First-principles data

According to DFT (PBEsol), GaGe2Sb (I-42d) (pressurized to 1.5 GPa) has a density of electronic states g(E) within roughly 0.2 eV on either side of the Fermi level of 0.032 states/eV per atom.
According to hybrid DFT (HSE06), NbPt3 (I4/mmm) has a density of electronic states g(E) within roughly 0.2 eV on either side of the Fermi level of 0.342 states/eV per atom and a mean Fermi velocity ⟨v_F⟩ of 6.221 10⁵ m/s.
At the AM05 level, Na2NiZnO4 (P2/m) (+2.4% strain along [100], no Poisson relaxation) shows a density of electronic states g(E) within roughly 0.2 eV on either side of the Fermi level of 0.379 states/eV per atom.
At the DFT (PBEsol) level, W4TaN5 (P-6m2) shows a density of electronic states g(E) within roughly 0.2 eV on either side of the Fermi level of 0.413 states/eV per atom, a Hill shear modulus of 187.1 GPa, a VRH-averaged elastic modulus E of 484.9 GPa, an elastic modulus C11 of 678.6 GPa, an elastic modulus C12 of 209.8 GPa and an elastic modulus C13 of 259.5 GPa.